Computed values

formula  symmetry  case  functional  remark  result
trigonal C1 Zr2  P-3m1  on the lattice of Nb2C  LDA  -  lowest optical phonon at the zone centre (negative if imaginary) 209.8 cm⁻¹
trigonal Cd1 Mg2 S6 Zn3  P3m1  -  BLYP  -  calculated band gap 1.81 eV
rhombohedral ordered Ga0.5Al0.5O  R-3m  +2.4% uniaxial strain along [1-100]  AM05  -  volume 10.6 Å³ per atom
V5Os  Cmmm  -  HSE06  -  density of states within about 0.2 eV of the Fermi level 0.712 states/eV per atom
WPt2Ni  P4/mmm  -  r2SCAN  -  density of states within about 0.4 eV of the Fermi level 0.961 states/eV per atom; spin polarisation near the Fermi level 26.46 %; highest zone-centre vibration of the computed cell 205.0 cm⁻¹; largest spin moment on one atom 0.987 μB
orthorhombic Au1 Zn1 Zr2  Pmm2  -  PET-OMat-S (machine-learned potential)  without LO-TO splitting  top optical phonon 203 cm⁻¹
monoclinic Cd1 Cl3  C2  -  PBEsol  -  highest zone-centre vibration of the computed cell 288.1 cm⁻¹
AgAuCuSbSe4  I-4  -  r2SCAN  -  density 6.533 g/cm³; mean distance to the nearest neighbour 2.485 Å; lattice constant a 5.762 Å; lattice constant c 12.34 Å; mean distance from Ag to its 4 nearest neighbours 2.633 Å; mean distance from Au to its 4 nearest neighbours 2.585 Å
monoclinic Cd1 Hg2 Se1 Te2  Cm  -  HSEsol  -  calculated band gap 0.18 eV
Si2SeS3  P-3m1  -  r2SCAN+D4  -  hole mass (harmonic mean over directions) 0.502 m_e; energy of mixing from SiS2 and SiSe2 in the P-3m1 structure 12.08 meV/atom
hexagonal S1 Se1 Ti1  P6_3mc  -  HSE06+D3(BJ)  -  volume 19.4 Å³ per atom
Ge3Si  Pmma  +3% biaxial strain in the (010) plane  r2SCAN  -  longest distance from Si to its first shell of neighbours 2.467 Å; strain normal to the (010) plane -1.153 %
cubic Cu2 La1 Mg1  Fm-3m  +3.6% biaxial strain in the (111) plane  PET-OMAD-S (machine-learned potential)  without LO-TO splitting  top optical phonon 232 cm⁻¹
HfRh2Cu  P4/mmm  -  PET-OMat-S (machine-learned potential)  -  lowest optical phonon at the zone centre (negative if imaginary) 117.0 cm⁻¹
hexagonal Cs1 Lu1 Se2  P6_3/mmc  -  LDA  doubtful: it includes the strain energy of another functional's geometry  energy of formation -1.70 eV per atom
rhombohedral Bi1 In1 O6 Sb1 Sc1  R3  -  MACE-MPA-0 (machine-learned potential)  -  bulk modulus 56 GPa